Relaxed structures from a DFT study of these cases:
- P on C's site with added H near the interface of SiO2 on 4H-SiC(11-20)
- P on C's site near the interface of SiO2 on 4H-SiC(11-20)

They can include metastable forms and reference structures, such as a clean host or a free molecule. Learned potentials proposed many of the starting structures, and made any amorphous part.

A periodic cell (C79H5O57PSi106, charge -2), relaxed in r2SCAN:
248
Lattice="10.6618 0 0 0 10.0772 0 0.455 0.5969 26.1351" pbc="T T T"
C 8.102 2.123 0.499
Si 2.811 0.166 0.611
C 2.828 2.086 0.57
C 4.553 7.082 0.633
C 6.415 9.537 0.606
Si 8.121 0.221 0.706
Si 4.575 5.194 0.698
C 10.056 7.233 0.726
Si 6.341 7.642 0.652
C 1.092 9.523 0.728
Si 1.029 2.648 0.769
Si 6.329 2.736 0.757
C 0.941 4.543 0.75
C 6.342 4.607 0.794
Si 9.928 5.363 0.766
Si 1.182 7.678 0.871
Si 5.453 0.149 2.147
Si 9.032 2.743 2.122
Si 0.143 0.185 2.204
C 5.468 2.046 2.24
C 0.129 2.067 2.249
Si 3.703 2.68 2.176
C 3.691 4.562 2.213
C 9.039 4.631 2.24
C 7.277 7.12 2.194
Si 3.733 7.729 2.235
Si 9.05 7.784 2.221
C 3.683 9.625 2.169
C 9.024 9.672 2.207
Si 1.918 5.173 2.269
Si 7.26 5.239 2.29
C 1.989 7.043 2.347
Si 2.81 0.178 3.721
Si 8.136 0.212 3.748
C 2.807 2.07 3.725
C 8.148 2.102 3.698
Si 6.381 7.752 3.735
C 1.039 9.621 3.733
C 6.368 9.632 3.703
Si 1.028 2.694 3.782
Si 6.366 2.698 3.766
C 1.027 4.574 3.795
C 6.365 4.587 3.786
Si 4.592 5.214 3.758
Si 9.92 5.228 3.784
C 4.617 7.11 3.751
C 9.919 7.126 3.756
Si 1.041 7.736 3.807
Si 0.15 0.173 5.285
Si 5.487 0.189 5.269
C 0.146 2.069 5.308
C 5.482 2.079 5.296
Si 3.706 2.7 5.274
Si 9.034 2.71 5.277
C 3.709 4.587 5.291
C 9.033 4.595 5.306
Si 1.934 5.22 5.317
Si 7.257 5.226 5.311
C 1.933 7.112 5.319
C 7.26 7.122 5.28
Si 3.707 7.742 5.282
Si 9.035 7.753 5.293
C 3.706 9.63 5.266
C 9.033 9.64 5.272
Si 2.825 0.188 6.815
Si 8.147 0.187 6.808
C 2.819 2.081 6.815
C 8.146 2.081 6.818
Si 1.04 2.705 6.844
Si 6.372 2.706 6.835
C 1.049 4.592 6.844
C 6.372 4.594 6.845
Si 4.597 5.227 6.829
Si 9.934 5.224 6.834
C 4.597 7.119 6.809
C 9.923 7.12 6.822
Si 1.038 7.747 6.835
Si 6.373 7.751 6.819
C 1.045 9.633 6.824
C 6.375 9.634 6.801
Si 3.711 7.749 8.342
Si 9.032 7.751 8.347
C 3.716 9.634 8.345
Si 5.489 10.262 8.344
Si 0.16 0.193 8.37
C 0.153 2.084 8.387
C 5.487 2.082 8.375
Si 3.709 2.711 8.358
Si 9.043 2.71 8.357
C 3.715 4.596 8.37
C 9.048 4.596 8.364
Si 1.94 5.224 8.374
Si 7.271 5.232 8.376
C 1.933 7.119 8.368
C 7.258 7.124 8.355
C 9.044 9.639 8.351
C 2.816 2.079 9.881
C 8.155 2.088 9.906
Si 1.048 2.708 9.927
Si 6.377 2.715 9.914
C 1.054 4.594 9.921
C 6.392 4.604 9.916
Si 4.61 5.22 9.91
Si 9.94 5.231 9.889
C 4.598 7.117 9.876
C 9.936 7.121 9.869
Si 1.04 7.748 9.893
Si 6.375 7.757 9.886
C 1.059 9.635 9.899
C 6.386 9.642 9.886
Si 2.827 10.273 9.875
Si 8.17 10.272 9.889
Si 3.649 7.803 11.334
Si 3.702 2.683 11.413
Si 9.055 2.714 11.438
C 3.719 4.558 11.438
C 9.062 4.598 11.429
Si 7.285 5.241 11.437
C 1.911 7.118 11.438
C 7.306 7.136 11.412
Si 9.074 7.761 11.396
C 9.083 9.642 11.41
C 3.717 9.666 11.414
Si 5.502 10.284 11.425
Si 10.852 10.268 11.447
C 5.491 2.096 11.466
C 10.821 2.086 11.497
Si 1.956 5.221 11.459
C 2.781 2.046 12.907
Si 9.97 5.228 12.939
C 9.949 7.112 12.927
C 6.446 9.707 12.932
Si 8.199 10.267 12.935
C 8.158 2.078 12.978
Si 6.404 2.725 13.005
C 1.098 4.61 13.021
C 6.428 4.596 13.007
Si 4.599 5.04 13.018
Si 1.04 7.749 12.984
Si 6.561 7.851 12.96
C 1.079 9.62 13.009
Si 2.86 10.247 13.009
Si 1.063 2.722 13.052
P 4.529 7.18 13.213
Si 9.029 2.739 14.436
H 2.843 7.473 14.369
C 9.086 9.573 14.426
C 5.45 2.117 14.529
Si 3.612 2.526 14.461
C 9.058 4.628 14.479
Si 7.303 5.332 14.496
C 7.366 7.2 14.524
Si 9.105 7.723 14.452
C 3.858 9.831 14.471
Si 10.797 10.205 14.523
Si 5.581 10.324 14.485
C 10.773 2.027 14.611
C 3.728 4.44 14.603
Si 2.001 5.254 14.561
C 1.815 7.137 14.619
H 8.594 9.952 15.326
Si 3.831 8.588 15.63
H 2.925 2.089 15.687
O 0.99 4.927 15.81
O 6.392 5.117 15.848
O 9.873 6.942 15.763
O 6.406 9.611 15.761
O 5.586 2.739 15.867
Si 10.067 5.285 15.893
O 0.596 9.445 15.91
O 8.486 2.347 15.963
O 0.373 2.38 16.046
Si 4.995 4.289 15.975
Si 6.554 7.978 15.999
O 4.976 7.574 16.16
Si 1.297 8.006 16.224
O 2.751 8.56 16.782
Si 9.71 2.796 16.952
O 9.623 4.426 17.216
O 4.333 4.595 17.415
O 7.285 7.642 17.415
O 0.921 7.211 17.615
O 9.684 2.081 18.377
Si 7.125 8.164 18.947
Si 4.455 4.284 18.982
O 5.617 8.771 19.02
Si 1.392 7.664 19.101
O 8.389 9.161 19.173
O 3.953 2.795 19.292
O 2.979 7.962 19.286
O 6.01 4.388 19.403
O 0.451 8.946 19.434
O 3.665 10.38 19.525
O 3.567 5.324 19.826
Si 4.192 8.897 19.785
Si 9.3 2.192 19.938
O 7.737 2.526 20.109
O 1.172 6.436 20.143
O 7.261 7.096 20.145
Si 9.703 9.333 20.12
Si 3.268 1.679 20.21
O 1.674 1.926 20.261
O 9.672 0.783 20.606
Si 6.811 3.725 20.645
O 10.185 3.275 20.744
Si 2.388 5.655 20.886
Si 0.981 2.914 21.342
O 7.706 4.865 21.331
O 9.643 8.446 21.447
O 4.452 8.604 21.355
O 1.809 4.287 21.486
Si 7.175 6.36 21.586
O 5.753 3.235 21.736
O 3.719 1.687 21.759
O 5.643 6.384 22.109
O 3.018 6.52 22.101
Si 4.378 7.356 22.385
Si 4.967 2.174 22.648
O 0.981 2.224 22.814
O 8.09 6.974 22.763
Si 8.941 8.34 22.884
O 5.9 0.916 22.961
O 7.939 9.557 23.17
Si 7.177 0.683 23.93
O 8.072 2.04 23.892
O 4.425 7.915 23.888
O 4.495 2.872 24.006
O 10.044 3.762 24.031
O 10.115 8.263 23.986
Si 0.852 3.105 24.173
O 2.217 3.997 24.321
O 7.601 4.571 24.413
Si 8.642 3.306 24.739
Si 3.635 3.659 25.116
O 7.451 7.427 25.446
Si 3.968 8.36 25.371
Si 10.302 8.989 25.415
O 6.468 10.519 25.379
O 4.326 5.091 25.496
Si 7.774 5.803 25.494
O 0.972 9.956 25.492
O 3.873 9.998 25.455
O 9.148 10.129 25.507
O 0.753 2.45 25.646
H 6.014 2.918 25.717
O 9.387 5.662 25.655
O 2.477 7.749 25.676
H 1.925 5.533 26.017

A periodic cell (C79H5O57PSi106, charge +2), relaxed in r2SCAN:
248
Lattice="10.6618 0 0 0 10.0772 0 0.455 0.5969 26.1351" pbc="T T T"
C 8.113 2.131 0.503
Si 2.82 0.179 0.598
C 2.836 2.098 0.57
C 4.569 7.097 0.636
Si 6.361 7.644 0.644
C 6.432 9.54 0.614
Si 8.133 0.234 0.697
Si 6.342 2.746 0.746
Si 4.585 5.206 0.686
C 10.069 7.241 0.726
C 1.104 9.533 0.738
Si 1.034 2.656 0.757
C 0.951 4.551 0.759
C 6.352 4.617 0.792
Si 9.939 5.372 0.756
Si 1.193 7.689 0.866
Si 5.467 0.172 2.145
Si 9.038 2.752 2.11
Si 0.145 0.195 2.2
C 5.479 2.06 2.241
Si 3.716 2.691 2.16
C 3.704 4.574 2.217
C 9.046 4.642 2.245
C 7.291 7.129 2.204
Si 3.739 7.734 2.222
Si 9.066 7.793 2.211
C 3.695 9.638 2.172
C 9.035 9.68 2.211
C 0.137 2.079 2.253
Si 1.932 5.185 2.263
Si 7.268 5.246 2.28
C 2.004 7.054 2.352
Si 2.823 0.191 3.714
Si 8.15 0.219 3.732
C 2.816 2.083 3.723
C 8.155 2.111 3.703
Si 6.402 7.755 3.738
C 1.051 9.632 3.743
C 6.381 9.638 3.708
Si 1.035 2.704 3.773
Si 6.374 2.706 3.756
C 1.039 4.585 3.801
C 6.371 4.595 3.794
Si 4.601 5.222 3.752
Si 9.933 5.236 3.778
C 4.635 7.121 3.751
C 9.938 7.136 3.764
Si 1.058 7.743 3.796
Si 0.159 0.193 5.278
Si 5.491 0.192 5.252
C 0.154 2.083 5.313
C 5.489 2.084 5.3
Si 3.712 2.709 5.263
Si 9.043 2.717 5.264
C 3.713 4.598 5.302
C 9.044 4.603 5.314
Si 1.938 5.228 5.312
Si 7.269 5.232 5.307
C 1.948 7.123 5.329
C 7.28 7.127 5.291
Si 3.724 7.749 5.27
Si 9.05 7.758 5.285
C 3.716 9.637 5.26
C 9.042 9.648 5.278
Si 2.83 0.196 6.785
Si 8.159 0.198 6.805
C 2.826 2.09 6.818
C 8.156 2.091 6.823
Si 1.047 2.712 6.837
Si 6.38 2.712 6.826
Si 4.608 5.231 6.827
Si 9.937 5.233 6.834
C 4.615 7.125 6.813
C 9.941 7.129 6.833
Si 1.054 7.754 6.838
Si 6.388 7.753 6.81
C 1.053 9.642 6.828
C 6.385 9.64 6.805
C 1.051 4.6 6.86
C 6.38 4.6 6.853
Si 5.501 0.196 8.331
Si 3.717 2.722 8.343
Si 3.723 7.754 8.316
Si 9.05 7.755 8.348
C 3.724 9.644 8.325
Si 0.161 0.199 8.355
C 0.159 2.091 8.396
C 5.493 2.09 8.382
Si 9.046 2.714 8.358
C 3.721 4.605 8.388
C 9.049 4.601 8.381
Si 1.942 5.231 8.383
Si 7.275 5.232 8.37
C 1.95 7.129 8.388
C 7.276 7.126 8.365
C 9.052 9.641 8.353
Si 2.821 0.232 9.819
C 2.821 2.114 9.886
C 8.161 2.088 9.918
Si 1.043 2.719 9.93
Si 6.387 2.712 9.911
C 1.055 4.603 9.942
C 6.389 4.602 9.934
Si 4.615 5.223 9.917
Si 9.94 5.23 9.901
C 4.626 7.116 9.87
C 9.945 7.124 9.89
Si 1.039 7.756 9.895
Si 6.404 7.756 9.885
C 1.061 9.649 9.905
C 6.401 9.639 9.882
Si 8.182 10.271 9.881
Si 3.617 7.834 11.221
C 3.714 9.677 11.32
Si 3.707 2.677 11.431
Si 9.05 2.716 11.446
C 7.33 7.116 11.431
Si 9.115 7.752 11.423
C 9.092 9.64 11.421
Si 5.514 10.279 11.389
C 5.488 2.089 11.473
C 10.821 2.089 11.517
C 3.723 4.602 11.5
C 9.061 4.598 11.457
Si 1.942 5.224 11.473
Si 7.281 5.22 11.456
C 1.919 7.123 11.457
Si 10.856 10.267 11.453
C 2.791 1.973 12.924
C 6.486 9.701 12.911
Si 2.837 10.157 12.886
Si 8.22 10.288 12.936
C 8.142 2.094 12.997
Si 6.365 2.678 13.031
C 6.377 4.605 13.044
Si 9.976 5.222 12.973
C 9.989 7.107 12.986
Si 6.634 7.858 12.956
C 1.071 9.6 13.032
Si 1.059 2.698 13.072
C 1.115 4.608 13.059
Si 4.557 5.032 13.117
Si 1.105 7.731 13.058
P 4.521 7.442 13.162
C 4.025 9.165 14.084
C 9.053 9.559 14.436
Si 3.574 2.491 14.473
Si 9.024 2.731 14.466
C 9.061 4.615 14.501
Si 7.313 5.282 14.522
C 7.342 7.155 14.546
Si 9.105 7.705 14.505
Si 5.582 10.151 14.462
Si 10.768 10.202 14.545
C 5.368 1.968 14.561
C 10.768 2.02 14.622
Si 1.986 5.263 14.636
C 3.713 4.397 14.666
C 1.954 7.149 14.716
H 8.567 9.955 15.336
Si 3.419 8.091 15.355
H 2.9 1.911 15.656
O 9.839 6.932 15.822
O 6.24 9.443 15.805
O 5.513 2.594 15.894
O 0.969 4.93 15.856
O 6.409 4.99 15.859
O 0.521 9.447 15.942
O 8.476 2.32 15.972
O 0.361 2.386 16.04
Si 5.013 4.172 16.038
Si 10.043 5.271 15.953
Si 6.516 7.854 16.04
O 4.834 7.275 16.093
Si 1.246 8.045 16.319
O 2.763 8.684 16.679
H 4.617 6.72 16.872
Si 9.698 2.762 16.988
O 9.588 4.394 17.241
O 4.369 4.651 17.436
O 7.144 7.471 17.456
O 0.949 7.216 17.669
O 9.696 2.025 18.384
Si 4.443 4.288 19.041
Si 7.095 8.099 18.997
O 5.6 8.727 18.994
O 8.402 9.052 19.09
Si 1.396 7.681 19.177
O 2.986 7.985 19.229
O 3.906 2.805 19.266
O 6.001 4.395 19.418
O 0.441 8.954 19.455
O 3.708 10.389 19.539
O 3.549 5.354 19.829
Si 4.194 8.896 19.799
Si 9.279 2.159 19.95
O 7.723 2.533 20.053
Si 9.663 9.288 20.117
Si 3.259 1.675 20.219
O 1.18 6.458 20.205
O 7.225 7.075 20.212
O 1.66 1.883 20.261
O 9.575 0.731 20.604
Si 6.817 3.716 20.653
O 10.175 3.225 20.754
Si 2.382 5.638 20.934
Si 0.975 2.875 21.348
O 4.454 8.551 21.349
O 7.719 4.841 21.352
O 9.583 8.394 21.432
O 1.807 4.25 21.472
O 5.757 3.209 21.726
Si 7.176 6.322 21.655
O 3.706 1.706 21.764
O 3.024 6.484 22.148
O 5.643 6.337 22.166
Si 4.385 7.324 22.41
Si 4.964 2.167 22.654
O 0.984 2.199 22.825
O 8.093 6.943 22.824
Si 8.932 8.322 22.898
O 5.878 0.897 22.979
O 7.927 9.535 23.192
Si 7.162 0.668 23.934
O 8.056 2.026 23.906
O 4.444 7.928 23.895
O 4.509 2.885 24.011
O 10.043 3.753 24.024
O 10.135 8.277 23.976
Si 0.85 3.096 24.17
O 2.211 3.997 24.328
O 7.6 4.567 24.419
Si 8.641 3.3 24.722
Si 3.637 3.672 25.102
Si 3.981 8.376 25.366
Si 10.32 9 25.402
O 6.464 10.508 25.399
O 4.325 5.101 25.503
Si 7.789 5.808 25.48
O 7.475 7.436 25.456
O 0.99 9.969 25.511
O 3.883 10.012 25.458
O 9.167 10.135 25.514
O 0.75 2.453 25.655
H 6.017 2.906 25.722
O 9.399 5.662 25.653
O 2.495 7.758 25.686
H 1.933 5.541 26.022

A periodic cell (C79H5O57PSi106, charge +2), relaxed in r2SCAN:
248
Lattice="10.6618 0 0 0 10.0772 0 0.455 0.5969 26.1351" pbc="T T T"
C 8.114 2.134 0.505
Si 2.82 0.183 0.599
C 2.837 2.101 0.573
C 4.569 7.101 0.633
Si 6.361 7.646 0.645
C 6.434 9.542 0.616
Si 8.134 0.236 0.699
Si 6.343 2.749 0.747
Si 4.585 5.21 0.686
C 10.069 7.244 0.727
C 1.104 9.537 0.738
Si 1.035 2.66 0.76
C 0.952 4.555 0.759
C 6.352 4.621 0.793
Si 9.939 5.376 0.757
Si 1.193 7.693 0.866
Si 5.467 0.175 2.146
Si 9.039 2.755 2.111
Si 0.145 0.199 2.201
C 5.48 2.063 2.242
Si 3.717 2.695 2.162
C 3.705 4.578 2.218
C 9.046 4.645 2.247
C 7.291 7.132 2.205
Si 3.739 7.738 2.22
Si 9.066 7.796 2.212
C 3.695 9.642 2.172
C 9.036 9.683 2.212
C 0.137 2.082 2.255
Si 1.932 5.189 2.263
Si 7.268 5.249 2.281
C 2.004 7.058 2.352
Si 2.823 0.196 3.714
Si 8.151 0.223 3.733
C 2.816 2.087 3.723
C 8.155 2.115 3.704
C 4.635 7.125 3.75
Si 6.402 7.759 3.738
C 1.051 9.636 3.744
C 6.382 9.642 3.709
Si 1.035 2.709 3.774
Si 6.374 2.71 3.757
C 1.039 4.59 3.801
C 6.371 4.599 3.795
Si 4.601 5.227 3.752
Si 9.933 5.24 3.778
C 9.938 7.141 3.765
Si 1.058 7.747 3.796
Si 0.16 0.198 5.278
Si 5.491 0.196 5.252
C 0.154 2.088 5.314
C 5.489 2.088 5.3
Si 3.712 2.713 5.263
Si 9.043 2.722 5.265
C 3.713 4.603 5.301
C 9.044 4.608 5.315
Si 1.939 5.232 5.312
Si 7.269 5.236 5.307
C 1.948 7.128 5.33
C 7.28 7.131 5.292
Si 3.724 7.754 5.268
Si 9.05 7.762 5.286
C 3.717 9.642 5.259
C 9.042 9.653 5.279
Si 2.83 0.201 6.784
Si 8.16 0.203 6.806
C 2.826 2.095 6.817
C 8.156 2.096 6.823
Si 1.047 2.717 6.837
Si 6.38 2.717 6.825
Si 4.608 5.237 6.826
Si 9.937 5.238 6.835
C 4.615 7.13 6.81
C 9.941 7.134 6.835
Si 1.054 7.759 6.838
Si 6.388 7.758 6.81
C 1.053 9.647 6.828
C 6.386 9.644 6.806
C 1.051 4.605 6.861
C 6.38 4.605 6.853
Si 5.5 0.201 8.33
Si 3.716 2.728 8.342
Si 3.722 7.759 8.313
C 3.723 9.649 8.324
Si 0.161 0.204 8.355
C 0.159 2.097 8.396
C 5.493 2.095 8.381
Si 9.046 2.719 8.358
C 3.721 4.611 8.387
C 9.049 4.606 8.383
Si 1.942 5.237 8.384
Si 7.275 5.237 8.37
C 1.949 7.134 8.389
C 7.276 7.131 8.365
Si 9.05 7.759 8.351
C 9.051 9.647 8.354
Si 2.819 0.24 9.817
C 2.82 2.121 9.885
C 8.161 2.093 9.918
Si 1.042 2.726 9.93
Si 6.387 2.717 9.907
C 1.054 4.61 9.943
C 6.388 4.607 9.934
Si 4.614 5.229 9.917
Si 9.94 5.236 9.903
C 4.626 7.121 9.864
C 9.944 7.13 9.893
Si 1.038 7.762 9.897
Si 6.404 7.758 9.884
C 6.403 9.642 9.884
C 1.06 9.655 9.905
Si 8.183 10.276 9.883
Si 3.614 7.842 11.212
C 3.71 9.687 11.316
Si 3.704 2.686 11.43
Si 9.052 2.722 11.445
C 7.332 7.121 11.431
Si 9.119 7.756 11.431
C 9.092 9.644 11.424
Si 5.508 10.284 11.381
C 5.486 2.092 11.468
C 10.821 2.095 11.517
C 3.722 4.608 11.498
C 9.062 4.604 11.459
Si 1.941 5.233 11.476
Si 7.283 5.224 11.455
C 1.916 7.132 11.459
Si 10.857 10.273 11.454
C 2.79 1.981 12.924
C 6.495 9.698 12.917
Si 2.834 10.162 12.889
Si 8.228 10.293 12.94
C 8.141 2.097 12.995
Si 6.367 2.688 13.016
C 6.373 4.607 13.042
Si 9.977 5.229 12.978
C 9.989 7.114 12.999
Si 6.625 7.85 12.953
C 1.069 9.607 13.031
Si 1.059 2.71 13.072
C 1.117 4.619 13.063
Si 4.551 5.05 13.117
P 4.512 7.449 13.142
Si 1.113 7.736 13.074
C 4.014 9.161 14.076
C 9.055 9.563 14.442
Si 5.534 10.18 14.392
C 5.369 1.987 14.547
Si 3.569 2.514 14.469
Si 9.023 2.734 14.465
C 9.058 4.614 14.502
Si 7.313 5.28 14.513
C 7.334 7.162 14.54
Si 9.099 7.707 14.524
Si 10.773 10.209 14.543
C 10.767 2.027 14.618
Si 1.988 5.285 14.65
C 3.713 4.409 14.664
C 1.977 7.166 14.725
H 8.581 9.964 15.345
Si 3.502 8.048 15.392
H 2.917 1.922 15.66
O 9.797 6.923 15.839
O 5.545 2.618 15.864
O 0.961 4.939 15.858
O 6.411 5.025 15.87
O 0.531 9.467 15.942
O 6.241 9.465 15.865
O 8.478 2.31 15.972
O 0.362 2.391 16.037
Si 5.004 4.204 16.044
Si 10.036 5.277 15.958
O 4.829 7.254 15.973
Si 6.401 7.623 16.056
Si 1.318 8.1 16.315
O 2.813 8.751 16.659
H 6.132 9.97 16.693
Si 9.702 2.761 16.987
O 9.584 4.39 17.243
O 4.335 4.52 17.449
O 7.124 7.436 17.463
O 0.983 7.254 17.643
O 9.691 2.014 18.378
Si 4.442 4.259 19.05
Si 7.094 8.069 19
O 5.638 8.804 18.959
O 8.425 8.99 19.072
Si 1.423 7.681 19.162
O 3.012 7.975 19.227
O 3.936 2.774 19.335
O 6.002 4.393 19.423
O 0.463 8.949 19.464
O 3.703 10.372 19.573
O 3.547 5.325 19.837
Si 4.221 8.883 19.789
Si 9.271 2.14 19.946
O 7.716 2.522 20.046
Si 9.675 9.26 20.109
O 1.187 6.45 20.176
O 7.162 7.073 20.238
Si 3.257 1.654 20.263
O 1.659 1.874 20.282
O 9.553 0.704 20.585
Si 6.812 3.706 20.653
O 10.163 3.202 20.757
Si 2.377 5.63 20.924
O 4.524 8.503 21.321
Si 0.965 2.871 21.356
O 7.716 4.83 21.355
O 9.584 8.373 21.428
O 1.781 4.256 21.48
O 5.755 3.189 21.726
Si 7.16 6.302 21.677
O 3.694 1.678 21.811
O 3.015 6.49 22.134
O 5.637 6.292 22.217
Si 4.389 7.304 22.409
Si 4.967 2.156 22.67
O 0.975 2.196 22.833
O 8.089 6.937 22.829
Si 8.934 8.314 22.897
O 5.886 0.889 22.987
O 7.937 9.534 23.19
Si 7.173 0.664 23.938
O 8.062 2.026 23.908
O 4.428 7.939 23.883
O 4.524 2.887 24.023
O 10.045 3.76 24.03
O 10.137 8.275 23.976
Si 0.851 3.098 24.174
O 2.216 3.992 24.327
O 7.6 4.567 24.422
Si 8.643 3.302 24.724
Si 3.64 3.672 25.106
Si 3.978 8.38 25.361
Si 10.319 9.001 25.402
O 6.469 10.508 25.401
O 4.324 5.105 25.505
Si 7.789 5.81 25.481
O 7.475 7.439 25.457
O 0.988 9.973 25.511
O 3.883 10.017 25.458
O 9.165 10.135 25.515
O 0.75 2.456 25.659
H 6.019 2.908 25.724
O 9.399 5.666 25.655
O 2.494 7.762 25.685
H 1.934 5.544 26.021

A periodic cell (C79H5O57PSi106, charge +1, net moment 1 μB), relaxed in r2SCAN:
248
Lattice="10.6618 0 0 0 10.0772 0 0.455 0.5969 26.1351" pbc="T T T"
C 8.108 2.123 0.509
Si 2.817 0.17 0.605
C 2.833 2.089 0.572
C 4.565 7.09 0.64
C 6.428 9.532 0.624
Si 8.129 0.225 0.708
Si 4.581 5.198 0.695
C 10.065 7.232 0.732
Si 6.356 7.636 0.652
C 1.1 9.524 0.743
Si 1.03 2.646 0.759
Si 6.338 2.738 0.754
C 0.946 4.542 0.762
C 6.348 4.61 0.799
Si 9.934 5.364 0.764
Si 1.19 7.68 0.871
Si 9.034 2.742 2.118
Si 0.141 0.185 2.208
Si 5.463 0.162 2.157
C 5.475 2.05 2.245
Si 3.711 2.681 2.167
C 3.7 4.564 2.221
C 7.286 7.12 2.21
Si 3.735 7.725 2.231
Si 9.062 7.783 2.22
C 3.69 9.629 2.178
C 9.031 9.67 2.218
C 0.133 2.068 2.253
C 9.041 4.632 2.25
Si 1.927 5.175 2.268
Si 7.263 5.236 2.289
C 2 7.044 2.355
Si 2.818 0.18 3.726
Si 8.146 0.208 3.743
C 2.811 2.072 3.725
C 8.151 2.1 3.707
Si 6.397 7.744 3.748
C 1.046 9.621 3.748
C 6.376 9.628 3.716
Si 1.03 2.693 3.778
Si 6.369 2.695 3.765
C 1.035 4.574 3.802
C 6.367 4.585 3.798
Si 4.596 5.212 3.76
Si 9.928 5.225 3.785
C 4.63 7.111 3.758
C 9.934 7.126 3.769
Si 1.054 7.732 3.804
Si 0.155 0.181 5.288
Si 5.486 0.18 5.266
C 0.15 2.071 5.313
C 5.485 2.073 5.303
Si 3.707 2.697 5.271
Si 9.038 2.706 5.272
C 3.709 4.586 5.303
C 9.04 4.592 5.316
Si 1.934 5.215 5.318
Si 7.264 5.22 5.316
C 1.943 7.111 5.331
C 7.274 7.116 5.297
Si 3.72 7.737 5.285
Si 9.045 7.746 5.296
C 3.711 9.625 5.269
C 9.036 9.637 5.284
Si 2.825 0.181 6.803
Si 8.154 0.186 6.818
C 2.822 2.076 6.818
C 8.151 2.079 6.824
Si 1.043 2.699 6.843
Si 6.375 2.699 6.836
Si 4.604 5.218 6.834
Si 9.934 5.221 6.841
C 4.609 7.112 6.824
C 9.936 7.118 6.836
Si 1.051 7.74 6.846
Si 6.382 7.741 6.824
C 1.047 9.629 6.832
C 6.379 9.628 6.815
C 1.047 4.587 6.858
C 6.377 4.588 6.854
Si 3.719 7.738 8.344
C 3.718 9.626 8.341
C 0.154 2.078 8.393
C 5.49 2.077 8.384
Si 3.712 2.704 8.351
Si 9.041 2.701 8.365
C 3.719 4.591 8.383
C 9.046 4.589 8.379
Si 1.941 5.218 8.385
Si 7.271 5.22 8.379
C 1.945 7.115 8.385
C 7.269 7.115 8.371
Si 9.044 7.742 8.36
C 9.044 9.63 8.361
Si 0.156 10.262 8.366
Si 5.494 10.259 8.351
C 2.817 2.079 9.879
C 8.156 2.076 9.916
Si 1.044 2.702 9.931
Si 6.381 2.699 9.922
C 1.056 4.588 9.931
C 6.388 4.591 9.93
Si 4.612 5.212 9.921
Si 9.942 5.217 9.903
C 4.614 7.11 9.898
C 9.942 7.111 9.89
Si 1.04 7.742 9.901
Si 6.393 7.744 9.902
C 1.05 9.633 9.908
C 6.388 9.628 9.898
Si 2.818 10.276 9.852
Si 8.167 10.259 9.896
Si 3.63 7.806 11.312
Si 3.702 2.671 11.413
Si 9.051 2.701 11.447
C 9.065 4.587 11.448
C 1.918 7.111 11.446
C 7.322 7.114 11.434
Si 9.099 7.742 11.425
C 9.07 9.628 11.43
C 3.71 9.657 11.377
Si 5.501 10.265 11.424
C 5.489 2.075 11.478
C 10.818 2.084 11.505
C 3.721 4.553 11.458
Si 1.952 5.211 11.464
Si 7.287 5.213 11.457
Si 10.839 10.262 11.458
C 2.778 2.038 12.903
Si 2.813 10.251 12.922
C 8.157 2.06 12.993
Si 6.398 2.681 13.029
C 1.11 4.615 13.039
C 6.422 4.563 13.024
Si 9.98 5.224 12.962
C 9.982 7.107 12.969
Si 1.093 7.74 13.029
Si 6.588 7.83 12.974
C 1.06 9.615 13.004
C 6.434 9.679 12.957
Si 8.201 10.255 12.967
Si 1.059 2.72 13.06
Si 4.598 4.972 13.057
P 4.549 7.155 13.195
C 3.865 9.651 14.301
Si 3.597 2.509 14.464
Si 9.036 2.719 14.456
C 9.073 4.603 14.488
Si 7.324 5.281 14.51
C 7.361 7.158 14.529
Si 9.117 7.696 14.502
C 9.084 9.55 14.462
Si 10.802 10.199 14.541
Si 5.558 10.255 14.524
C 10.782 2.02 14.61
C 5.42 2.051 14.564
C 3.723 4.406 14.637
Si 2.007 5.283 14.597
C 1.943 7.17 14.634
Si 3.533 8.068 15.074
H 8.594 9.937 15.364
H 2.925 1.924 15.643
O 0.993 4.956 15.827
O 9.812 6.911 15.815
O 6.297 9.489 15.798
O 5.544 2.669 15.893
O 6.425 5.025 15.853
Si 10.062 5.272 15.929
O 0.663 9.467 15.914
O 8.496 2.316 15.97
O 0.382 2.394 16.028
Si 5.01 4.236 16.018
Si 6.552 7.888 16.01
O 4.92 7.309 16.07
Si 1.4 8.052 16.251
O 2.946 8.512 16.568
Si 9.721 2.768 16.971
H 4.553 7.384 16.975
O 9.623 4.397 17.23
O 4.349 4.614 17.431
O 7.199 7.528 17.436
O 0.986 7.274 17.611
O 9.714 2.033 18.375
Si 4.444 4.308 19.02
Si 7.1 8.114 18.974
O 5.582 8.699 18.972
Si 1.385 7.705 19.129
O 8.372 9.105 19.127
O 2.968 8.032 19.229
O 3.913 2.833 19.311
O 5.999 4.414 19.424
O 0.417 8.961 19.441
O 3.743 10.418 19.55
O 3.558 5.383 19.813
Si 4.194 8.912 19.794
Si 9.289 2.177 19.933
O 7.733 2.549 20.041
Si 9.657 9.315 20.121
Si 3.267 1.692 20.234
O 1.176 6.471 20.155
O 7.234 7.085 20.193
O 1.666 1.89 20.268
O 9.593 0.759 20.612
Si 6.817 3.723 20.643
O 10.18 3.25 20.738
Si 2.378 5.663 20.896
Si 0.978 2.899 21.334
O 4.461 8.57 21.346
O 7.714 4.849 21.352
O 9.59 8.422 21.441
O 1.808 4.276 21.454
Si 7.171 6.334 21.633
O 5.776 3.197 21.73
O 3.7 1.713 21.786
O 3.01 6.511 22.121
O 5.637 6.35 22.15
Si 4.378 7.336 22.395
Si 4.968 2.171 22.659
O 0.98 2.224 22.814
O 8.086 6.951 22.809
Si 8.928 8.326 22.897
O 5.871 0.895 22.994
O 7.921 9.535 23.205
Si 7.157 0.667 23.945
O 8.053 2.022 23.915
O 4.432 7.921 23.891
O 4.518 2.894 24.015
O 10.038 3.754 24.035
O 10.124 8.269 23.984
Si 0.849 3.102 24.168
O 2.212 3.998 24.33
O 7.596 4.562 24.426
Si 8.638 3.296 24.732
Si 3.636 3.669 25.107
Si 3.976 8.365 25.366
Si 10.313 8.991 25.41
O 6.46 10.506 25.411
O 4.321 5.099 25.51
Si 7.783 5.801 25.488
O 7.468 7.429 25.461
O 0.984 9.96 25.515
O 3.878 10.003 25.463
O 9.162 10.127 25.523
O 0.752 2.447 25.649
H 6.015 2.904 25.727
O 9.393 5.658 25.66
O 2.49 7.75 25.688
H 1.927 5.533 26.025
